{"formula": "CHD* on Rh(100)", "case": "chd: 1,3-cyclohexadiene", "xc": "rev-vdW-DF2", "remark": "this method missed its lab check on binding energies", "harmonic free energy of adsorption at 10 Pa and 200 °C [eV]": -1.35, "harmonic free energy of adsorption at 10 Pa and 300 °C [eV]": -1.06, "harmonic free energy of adsorption at 10 Pa and 400 °C [eV]": -0.78}
{"formula": "V", "sg": "Im-3m", "case": "in tension along [100], other stresses relaxed", "xc": "r2SCAN meta-GGA", "remark": "not checked against measurements; approximate; only a few wavevectors were tested", "critical true stress σc (elastic instability occurs first) [GPa]": 9.07, "tensile engineering strain at first instability [%]": 6.0}
{"formula": "a regular Al-O bond near the interface of amorphous Al2O3 on amorphous SiO2", "case": "0.1 Å into the amorphous Al2O3 from interface 2, total charge 0, reaction: Al-O + H2 → Al-H + H-O", "xc": "HISS + transition-state theory with a kT/h prefactor", "remark": "one path at one site in one model; the bonds that change differ from those named; more than one step, with one saddle converged; not checked against measurements", "log₁₀ of the forward reaction rate (s⁻¹) including zero-point energy at 125 °C": -14.4, "log₁₀ of the forward reaction rate (s⁻¹) including zero-point energy at 400 °C": -3.0, "log10 of the reverse-reaction rate per second with zero-point vibrational energy correction, 125 °C": -1.8, "log10 of the reverse-reaction rate per second with zero-point vibrational energy correction, 400 °C": 4.4}
{"formula": "HZO", "sg": "No. 7", "case": "Hf-site W complexed with Hf-site La, polar orthorhombic phase, Hf and Zr in alternate (001) planes, charge -2, spin 3/2, about C1 symmetry, nucleus: O with 2 Zr at 2.06 to 2.19 Å, 1 W at 2.16 Å and 1 La at 2.47 Å, 2.16 Å from the atom with the most spin", "xc": "PBEsol on HSE06 geometries", "isotropic ¹⁷O HFCC [MHz]": -2.81, "electron–nuclear dipolar coupling constant T for ¹⁷O (A∥ = A_iso + 2T) [MHz]": 1.41, "e²qQ/h for ¹⁷O [MHz]": -1.41, "integrated spin magnetization in the atom's Voronoi volume [electrons]": 0.085}
{"formula": "a-InZnO (In:Zn = 5:1)", "case": "O atom (bonded to 3 In; 3.74 Å from the defect) at interstitial H (charge +1; as a hydroxyl; nearest metals In at 2.5 Å, In at 2.6 Å, In at 2.7 Å, In at 2.8 Å and Zn at 2.9 Å)", "xc": "r2SCAN meta-GGA", "remark": "such values missed their lab check; a learned potential made the glass", "nuclear quadrupole coupling constant C_Q of ¹⁷O [MHz]": 5.72, "asymmetry parameter η of the electric field gradient tensor": 0.23}
{"formula": "hydroxylated (0001) slab of wurtzite ZnO (bridging OH: 5.6 nm⁻²)", "case": "Zn atom (in HOZn; bonded to O, and to 2 O of the surface) of the adsorbed product of the step O-ZnEt* + OH → O-Zn(OH)* + Et (earlier: ZnEt2 binds at O-H and loses Et as C2H6), 0.92 nm⁻² coverage", "xc": "PBEsol ΔSCF on r2SCAN+rVV10 geometries", "remark": "its lab check passed, but had no case like this; the slab has an unscreened polarization field; the slab's own field lowers the top's lines by roughly 0.2 eV against the substrate's; its calibration, in a metal, may not carry over; the product may have lower forms", "BE(Zn 2p3/2) relative to E_vac of the surface prior to adsorption (single-line experimental calibration) [eV]": 1024.94}
{"formula": "cubic indium(III) oxide", "case": "In-site Zn complexed with In-site Zn, charge -1, spin 1/2, on the In site with 6 O at a mean 2.18 Å and the In site with 6 O at a mean 2.19 Å, about C1 symmetry, nucleus: Zn with 5 O at 2.05 to 2.16 Å, part of the defect, 2.58 Å from the atom with the most spin", "xc": "HSE06 hybrid DFT", "remark": "this charge is never the stable one; the isotropic part lacks core polarization", "⁶⁷Zn principal hyperfine coupling constant (smallest in magnitude) [MHz]": -11.9, "middle ⁶⁷Zn A-tensor principal value (ordered by magnitude) [MHz]": -15.4, "⁶⁷Zn A-tensor principal value (largest by magnitude) [MHz]": -15.9}
{"formula": "the reaction MoOBr3* → MoOBr2* + Br* on Si-terminated Mo5Si3(110)", "xc": "r2SCAN+rVV10//rev-vdW-DF2", "remark": "this method puts whole depositions too far uphill", "energy of reaction with all species adsorbed separately [eV]": -0.96}
{"formula": "Ga in place of Ti at the head-to-tail 90° domain wall on (101) in tetragonal PbTiO3", "case": "charge -1, defect at (0.5, 0.5, 0.5) of the non-polar parent's cell, one defect per 89 Å² of wall", "xc": "PBEsol on r2SCAN+rVV10 geometries", "remark": "not checked against measurements; the periodic cell distorts the wall's potential step; uncorrected for its images' field, which can attract the wall; a lower bound", "overall migration barrier of the domain wall past the defect in the easier direction [eV]": 0.122, "overall energy barrier for the domain wall to pass the defect, harder direction [eV]": 0.123}
{"formula": "purple gold", "sg": "No. 225", "case": "Au-site Ga", "xc": "optB86b-vdW on r2SCAN geometries", "remark": "not checked against measurements", "Ga impurity formation energy, referenced to bulk Ga and bulk Au [eV]": 1.41}
{"formula": "SiHBr* → SiH* + Br* on Si-terminated HfSi(210) (b < c < a)", "xc": "r2SCAN+rVV10//rev-vdW-DF2", "remark": "the same calculation in rev-vdW-DF2 missed its lab check", "reaction barrier measured from the adsorbed reactant [eV]": 0.05}
{"formula": "clean (001) face of HfO2 in the monoclinic phase", "case": "surface Hf atom (bonded to 5 O and H, and to C of the adsorbate; 0.8 Å below the adsorbate-free surface's top heavy atom) beside intact adsorbed AlEt3, 0.95 nm⁻² coverage", "xc": "HSE06 ΔSCF on r2SCAN+rVV10 geometries", "remark": "its lab check passed, but had no case like this; the surface is metastable, as it has a lower form; its calibration, in a metal, may not carry over; at best metastable, as a reacted form is lower; less sure for a transition metal in a compound", "BE(Hf 4f7/2) relative to E_vac of the surface prior to adsorption (single-line experimental calibration) [eV]": 22.20}
{"formula": "Ru(0001) with 1 ML of H in fcc sites", "case": "N atom (bonded to 3 C and Al) of intact adsorbed AlH3(NMe3), 0.99 nm⁻² coverage", "xc": "r2SCAN ΔSCF on r2SCAN+rVV10 geometries", "remark": "not checked against measurements; the hole is probably overscreened in this small cell", "core-level N 1s binding-energy shift (relative to N bonded to 3 C and Al in gaseous AlH3(NMe3), after adding the adsorbate-free surface's work function) [eV]": -0.39, "final-state (screening) part of the N 1s shift (relative to N bonded to 3 C and Al in gaseous AlH3(NMe3), after adding the adsorbate-free surface's work function) [eV]": -1.62}
{"formula": "germanium and cerium co-doped Hf0.5Zr0.5O2, monoclinic P21/c polymorph, 3.12% and 3.12% of cation sites respectively", "case": "zero stress, one Hf15Zr15GeCeO64 special quasirandom structure (SQS)", "xc": "HSE06 hybrid DFT", "remark": "not checked against measurements", "direction-averaged optical permittivity": 4.41}
{"formula": "the gas-phase ligand exchange WOF4 + AlI3 → WOF3I + AlFI2", "xc": "ωB97M-V//ωB97X-D3(BJ)", "remark": "not checked against measurements", "ΔH_rxn at 298 K [kJ/mol]": 7.8, "molar Gibbs energy change on reaction at 100 °C and a pressure of 1 bar [kJ/mol]": -1.6, "molar Gibbs energy change on reaction at 200 °C and a pressure of 1 bar [kJ/mol]": -4.4, "molar Gibbs energy change on reaction at 300 °C and a pressure of 1 bar [kJ/mol]": -7.2, "molar Gibbs energy change on reaction at 400 °C and a pressure of 1 bar [kJ/mol]": -10.1}
{"formula": "GaAs(110) slab with a single H adsorbed on every top-layer As and a single OH on every top-layer Ga", "case": "band of the rock of CH3 bonded to Si (mixed with the antisymmetric Si-C stretch of CH3 bonded to Si; the 2nd highest in wavenumber of 3 such; 2 modes per cell) at the reacting site after the step O-H* + SiMe3(NMe2) → O-SiMe3* + HNMe2, in-plane cell area of 1.4 nm²", "xc": "rev-vdW-DF2", "remark": "the product may have lower forms", "intensity-weighted mean harmonic frequency [cm-1]": 735}
{"formula": "Pbca Hf0.5Zr0.5O2 doped with 6.25% La on the cation sublattice, with 1.56% charge-compensating plus 1.56% uncompensated vacancies on the O sublattice", "case": "zero stress, one Hf15Zr15La2O62 special quasirandom structure (SQS)", "xc": "HSE06 on r2SCAN+rVV10 geometries", "remark": "not checked against measurements", "total energy relative to the ferroelectric orthorhombic phase (Pca21) [meV per formula unit]": -2.1}
{"formula": "near-interface arsenic vacancy at the Al2O3/In0.5Ga0.5As(001) interface with cation termination", "case": "7.9 Å from interface 1 toward the In0.5Ga0.5As bulk, top cation-terminated (001) In0.5Ga0.5As/Al2O3 boundary, bonds to 2 Ga + 2 In", "xc": "HSE06 hybrid DFT", "remark": "one site in one model", "net magnetic moment (spin only) in charge state -1 [μ_B]": 0.00, "d_min(Ga-In) across the vacancy, q = -1 [angstrom]": 2.84}
{"formula": "initially clean Mo(110) with 7.2 F atoms added per nm²", "case": "recoil ejection of MoF from the surface, recoil of 9.206 eV along the outward normal given to the entire MoF group with the ligands it shares with neighbours, 10 Mo–Mo, 1 Mo–F and 2 F–Mo surface bonds, Mo 1.40 Å beneath the top atom, cell area 0.84 nm², 0 K, one trajectory", "xc": "r2SCAN molecular dynamics", "net restoring force F acting on the recoiling MoF at 158.82 fs [eV/Å]": 0.80, "net restoring force F acting on the recoiling MoF at 211.13 fs [eV/Å]": 0.52, "net restoring force F acting on the recoiling MoF at 279.78 fs [eV/Å]": 0.24}
{"formula": "(100) face of bare copper", "case": "ordered monolayer of C6H6O (R-OH → RO* + ½ H2, R = phenyl), 4.51 molecules per square nanometre, with 2 in the computational cell", "xc": "BEEF-vdW on rev-vdW-DF2 geometries", "remark": "this kind of calculation missed its lab check; such changes were mostly too negative", "ΔΦ [eV]": -0.14}
{"formula": "aqueous oxidation of the Si-P bond of Si(OH)3-PH2 (a cluster model of phosphorus-doped silicon) by HO2⁻", "case": "1 M etchant, +3 explicit H2O, multi-step oxidation", "xc": "ωB97M-V/C-PCM//B3LYP-D4", "remark": "this method missed its lab check; the change with temperature is unreliable", "log10 of the Eyring rate constant per bond (s⁻¹) at 80 °C and 1 M etchant": 4.5}
{"formula": "RuAl", "sg": "Pm-3m", "case": "randomly placed Mg atoms on Ru sites, 2.8 per 100 lattice sites, or 6% of the Ru sites, atoms at rest, averaged over directions", "xc": "PBEsol + Kubo-Greenwood", "residual (zero-temperature) resistivity [uOhm cm]": 23.6, "ρ_res/c (c = defect concentration) [μΩ cm per % of sites]": 8.3}
{"formula": "reaction Ti(N(CH3)2)3(Cp)* → Ti(cyclo[CCHCHCHCH])(N(CH3)2)3* + H* on Si-terminated C54-TiSi2(111) precovered with 7.7 CH3 per nm²", "case": "in-plane cell area 1.82 nm²", "xc": "harmonic transition-state theory on rev-vdW-DF2", "remark": "this method missed its lab check on clean surfaces' barriers; the surface itself rearranges; an adsorbed state may be short-lived; the barrier may be too high, as the path starts above the reactants' lowest state; the layer rearranges into a higher form than its reference, and a lower one may exist; may be too fast, as any rise to the separated fragments isn't counted", "log10 k_fwd (s⁻¹) at 200 °C": -18.5, "log10 k_fwd (s⁻¹) at 300 °C": -13.4, "log10 k_fwd (s⁻¹) at 400 °C": -9.9}
{"formula": "Al7BN8", "sg": "No. 8", "case": "Al-site Re, ordered alloy, Wyckoff position 4b, coordinated by 4 N at an average distance of 1.90 Å", "xc": "HSE06 hybrid DFT", "remark": "spin-orbit coupling matters here, and is left out; less sure for a partly filled d or f shell; a charge may not be stable; the carriers may be the host's own; the host's gap may be too narrow", "charge-state transition level (3-/2-) referenced to the VBM [eV]": 4.95, "charge-state transition level (3-/2-) under the CBM [eV]": 0.09}